F2 O4 S1 Sn1 [P2_1/c, no. 14] / DFT-r2SCAN / average volume per atom 12.6 Å3/atom
Ce1 Mg1 N6 Zr3 [P2_1/m, no. 11] / DFT-r2SCAN / average volume per atom 12.6 Å3/atom
Re1 Ti2 [P-3m1, no. 164] / DFT-r2SCAN / average volume per atom 15.6 Å3/atom
NaBa4Lu3H6O6 [Im-3m] / DFT-r2SCAN / average volume per atom 15.7 Å3/atom
Fe1 Sc1 [Pm-3m, no. 221] / DFT-r2SCAN / average volume per atom 17.0 Å3/atom
As2 Cs4 S2 Zn3 [Pccm, no. 49] / HSE06+D3 / average volume per atom 27.9 Å3/atom
B10 Hf4 K1 O2 Sc2 [P-6m2, no. 187] / DFT-r2SCAN / average volume per atom 10.7 Å3/atom
O48 Sn15 Te1 Zn16 [P1, no. 1] / r²SCANh / average volume per atom 11.2 Å3/atom
Mn2C [I41/amd] / DFT-r2SCAN / average volume per atom 11.6 Å3/atom
Ni3 Zn9 Zr1 [C2/m, no. 12] / DFT-r2SCAN / average volume per atom 13.6 Å3/atom
Ba16 Hf8 S35 [C2, no. 5] / r²SCAN+rVV10 / average volume per atom 27.1 Å3/atom
B1 Os3 P2 Zr3 [P-62m, no. 189] / DFT-PBEsol / average volume per atom 14.5 Å3/atom